{"formula": "As2BaGeO8", "sg": "C2/m", "case": "(001) plane strained biaxially by +1.6%", "xc": "DFT (r2SCAN)", "onset of strong absorption (10 per μm) [eV]": 5.009, "reflectance at 589 nm [%]": 8.637, "refractive index at 589 nm": 1.832, "extinction coefficient at 589 nm": 0.000, "refractive index at 193 nm": 2.096, "extinction coefficient at 193 nm": 0.461}
{"formula": "HfTiSi2C4", "sg": "P3m1", "xc": "DFT (PBEsol)", "onset of strong absorption (10 per μm) [eV]": 1.097, "reflectance at 589 nm [%]": 34.34, "refractive index at 589 nm": 3.559, "extinction coefficient at 589 nm": 0.947, "refractive index at 193 nm": 2.341, "extinction coefficient at 193 nm": 2.431}
{"formula": "rhombohedral perovskite AlLaO3", "xc": "HSE12s", "onset of strong absorption (10 per μm) [eV]": 6.469, "reflectance at 589 nm [%]": 11.35, "refractive index at 589 nm": 2.016, "extinction coefficient at 589 nm": 0.000, "refractive index at 193 nm": 2.677, "extinction coefficient at 193 nm": 0.104, "observed": "refractive index = 2 (single crystal, at 611 nm)"}
{"formula": "In2SnF6", "sg": "C2/m", "xc": "hybrid DFT (HSE06)", "onset of strong absorption (10 per μm) [eV]": 3.141, "reflectance at 589 nm [%]": 11.55, "refractive index at 589 nm": 2.029, "extinction coefficient at 589 nm": 0.000, "refractive index at 193 nm": 1.555, "extinction coefficient at 193 nm": 0.680}
{"formula": "tetragonal O3W", "sg": "P4/ncc", "case": "uniaxial strain ε = -0.75% along [001]", "xc": "DFT (r2SCAN)", "onset of strong absorption (10 per μm) [eV]": 2.289, "refractive index at 589 nm": 3.059, "refractive index at 193 nm": 1.131, "extinction coefficient at 193 nm": 1.137, "observed": "unstrained O3W (P21/c): refractive index = 2.5 (single crystal, 298 K, mean of principal indices, modified Chaulnes method)"}
{"formula": "C3Ge2", "sg": "C2/m", "xc": "MS0", "onset of strong absorption (10 per μm) [eV]": 2.788, "reflectance at 589 nm [%]": 29.75, "refractive index at 589 nm": 3.399, "extinction coefficient at 589 nm": 0.046, "refractive index at 193 nm": 3.018, "extinction coefficient at 193 nm": 2.496}
{"formula": "BiCd2O6Sb", "sg": "R-3", "xc": "hybrid DFT (HSE06)", "onset of strong absorption (10 per μm) [eV]": 3.882, "reflectance at 589 nm [%]": 13.28, "refractive index at 589 nm": 2.146, "extinction coefficient at 589 nm": 0.000, "refractive index at 193 nm": 2.170, "extinction coefficient at 193 nm": 0.800}
{"formula": "Pb5ZnS3Te3", "sg": "P3m1", "xc": "DFT (r2SCAN)", "onset of strong absorption (10 per μm) [eV]": 1.702, "reflectance at 589 nm [%]": 49.88, "refractive index at 589 nm": 5.380, "extinction coefficient at 589 nm": 1.494, "refractive index at 193 nm": 1.173, "extinction coefficient at 193 nm": 1.805}
{"formula": "Rb2TiClBr5", "sg": "I4mm", "case": "on the lattice of Rb2ZrClBr5", "xc": "DFT (PBEsol)", "onset of strong absorption (10 per μm) [eV]": 1.877, "reflectance at 589 nm [%]": 25.60, "refractive index at 589 nm": 2.485, "extinction coefficient at 589 nm": 1.102, "refractive index at 193 nm": 1.780, "extinction coefficient at 193 nm": 0.426}
{"formula": "AgH4NO4W", "sg": "I-4", "xc": "TASK", "onset of strong absorption (10 per μm) [eV]": 5.224, "reflectance at 589 nm [%]": 6.063, "refractive index at 589 nm": 1.653, "extinction coefficient at 589 nm": 0.000, "refractive index at 193 nm": 2.021, "extinction coefficient at 193 nm": 0.518}
{"formula": "CuPt-ordered In0.5Ga0.5As", "xc": "GW (G0W0@HSE06)", "onset of strong absorption (10 per μm) [eV]": 2.294, "reflectance at 589 nm [%]": 33.66, "refractive index at 589 nm": 3.735, "extinction coefficient at 589 nm": 0.317, "refractive index at 193 nm": 1.916, "extinction coefficient at 193 nm": 2.529}
{"formula": "CO2", "sg": "P42/mnm", "case": "at 4 GPa", "xc": "MVS", "onset of strong absorption (10 per μm) [eV]": 8.897, "reflectance at 589 nm [%]": 5.071, "refractive index at 589 nm": 1.581, "extinction coefficient at 589 nm": 0.000, "refractive index at 193 nm": 1.772, "extinction coefficient at 193 nm": 0.000, "observed": "CO2 (cubic) at ambient pressure: refractive index = 1.4 (at 589 nm, solid CO2)"}
{"formula": "InNbP2O8", "sg": "C2/m", "case": "at 6 GPa", "xc": "hybrid DFT (HSE06)", "onset of strong absorption (10 per μm) [eV]": 2.309, "reflectance at 589 nm [%]": 15.49, "refractive index at 589 nm": 2.292, "extinction coefficient at 589 nm": 0.102, "refractive index at 193 nm": 1.873, "extinction coefficient at 193 nm": 0.977}
{"formula": "AsF6Na2Rb", "sg": "Fm-3m", "xc": "GW (G0W0@PBEsol)", "onset of strong absorption (10 per μm) [eV]": 5.535, "reflectance at 589 nm [%]": 3.178, "refractive index at 589 nm": 1.434, "extinction coefficient at 589 nm": 0.000, "refractive index at 193 nm": 1.585, "extinction coefficient at 193 nm": 0.167}
{"formula": "Be3Cd5S7Te", "sg": "Cm", "xc": "M11", "onset of strong absorption (10 per μm) [eV]": 7.887, "reflectance at 589 nm [%]": 10.27, "refractive index at 589 nm": 1.943, "extinction coefficient at 589 nm": 0.000, "refractive index at 193 nm": 2.239, "extinction coefficient at 193 nm": 0.000}
{"formula": "AgAlO2", "sg": "P63/mmc", "case": "+2.4% biaxial strain in the (11-20) plane", "xc": "MS0", "onset of strong absorption (10 per μm) [eV]": 3.034, "reflectance at 589 nm [%]": 20.12, "refractive index at 589 nm": 2.627, "extinction coefficient at 589 nm": 0.000, "refractive index at 193 nm": 0.845, "extinction coefficient at 193 nm": 0.845}
{"formula": "OSr2Te", "sg": "P4/nmm", "case": "at 6 GPa", "xc": "GW (G0W0@PBEsol)", "onset of strong absorption (10 per μm) [eV]": 4.074, "reflectance at 589 nm [%]": 15.09, "refractive index at 589 nm": 2.270, "extinction coefficient at 589 nm": 0.000, "refractive index at 193 nm": 2.381, "extinction coefficient at 193 nm": 1.291}
{"formula": "F4In2Sn", "sg": "I4/mmm", "case": "constrained to the In2PbF4 lattice", "xc": "r²SCAN+rVV10", "onset of strong absorption (10 per μm) [eV]": 2.252, "reflectance at 589 nm [%]": 30.11, "refractive index at 589 nm": 3.428, "extinction coefficient at 589 nm": 0.113, "refractive index at 193 nm": 1.403, "extinction coefficient at 193 nm": 0.915}
{"formula": "M'-LuO4Ta", "sg": "P2/c", "case": "(010) plane strained biaxially by -0.75%", "xc": "DFT (r2SCAN)", "onset of strong absorption (10 per μm) [eV]": 5.086, "reflectance at 589 nm [%]": 14.06, "refractive index at 589 nm": 2.200, "extinction coefficient at 589 nm": 0.000, "refractive index at 193 nm": 2.511, "extinction coefficient at 193 nm": 0.947}
{"formula": "rhombohedral AgBiSe2", "sg": "R-3m", "case": "at 3 GPa", "xc": "WC", "onset of strong absorption (10 per μm) [eV]": 1.266, "reflectance at 589 nm [%]": 66.41, "refractive index at 589 nm": 6.194, "extinction coefficient at 589 nm": 4.692, "refractive index at 193 nm": 1.121, "extinction coefficient at 193 nm": 1.459}
{"formula": "ClFYb", "sg": "P4/nmm", "case": "at 3 GPa", "xc": "TASK", "onset of strong absorption (10 per μm) [eV]": 9.470, "reflectance at 589 nm [%]": 6.615, "refractive index at 589 nm": 1.692, "extinction coefficient at 589 nm": 0.000, "refractive index at 193 nm": 1.848, "extinction coefficient at 193 nm": 0.000}
{"formula": "N2O6Sr4TaV", "sg": "Amm2", "xc": "DFT (r2SCAN)", "onset of strong absorption (10 per μm) [eV]": 2.679, "reflectance at 589 nm [%]": 19.84, "refractive index at 589 nm": 2.591, "extinction coefficient at 589 nm": 0.183, "refractive index at 193 nm": 1.984, "extinction coefficient at 193 nm": 1.158}
{"formula": "As2BaZn2", "sg": "P-3m1", "xc": "hybrid DFT (HSE06)", "onset of strong absorption (10 per μm) [eV]": 1.905, "reflectance at 589 nm [%]": 40.80, "refractive index at 589 nm": 4.298, "extinction coefficient at 589 nm": 0.986, "refractive index at 193 nm": 1.366, "extinction coefficient at 193 nm": 2.405}
{"formula": "CsH6I", "sg": "R-3m", "xc": "DFT (PBEsol)", "onset of strong absorption (10 per μm) [eV]": 1.896, "reflectance at 589 nm [%]": 37.48, "refractive index at 589 nm": 3.627, "extinction coefficient at 589 nm": 1.341, "refractive index at 193 nm": 0.849, "extinction coefficient at 193 nm": 1.036}